platinum disulfide, 2D sheet
functional: r2SCAN
electron affinity: 4.64 eV

HfZrV2Re2 (No. 51), (2+2) SL
functional: LDA
density of states within about 0.4 eV of the Fermi level: 0.651 states/eV per atom

indium monosulfide, 2D sheet, parallel-stacked bilayer, S on top of S
functional: optB88-vdW
ionization energy: 6.51 eV

strontium peroxide (No. 139)
functional: SevenNet-0 (machine-learned potential)
formation energy: -1.91 eV per atom
experimental value: formation enthalpy -630.9 kJ/mol (298 K)

In3AlN2Sb2 (No. 25)
functional: revTPSS
remark: doubtful: it includes the strain energy of another functional's geometry
formation energy: 0.11 eV per atom

CdMgZn2Se4 (P-42m)
functional: vdW-DF
calculated band gap: 1.49 eV

GeSi2 (No. 141)
functional: GFN1-xTB (tight binding)
bulk modulus: 78 GPa

RbNaLi2Se4 (P-6m2), 1 + 1 superlattice
functional: GW (G₀W₀@PBE)
calculated band gap: 1.66 eV

zinc-blende aluminum phosphide (No. 216)
functional: PBE
density: 2.305 g/cm³
mean distance to the nearest neighbour: 2.385 Å
lattice constant a: 5.507 Å
mean distance from Al to its 4 nearest neighbours: 2.385 Å
experimental value: density 2.38 g/cm³ (298 K), a = 5.451 Å (cubic)

LiMg (No. 164), (2+2) SL
functional: PBEsol
remark: doubtful
mean distance to the nearest neighbour: 3.075 Å
mean distance from Li to its 12 nearest neighbours: 3.097 Å

TaNbCN (No. 156), (4+4) SL
functional: PBE
volume: 11.3 Å³ per atom

bismuth telluride, 2D sheet, parallel-stacked bilayer, Te on top of Te
functional: PBE+D3(BJ)
electron affinity: 4.30 eV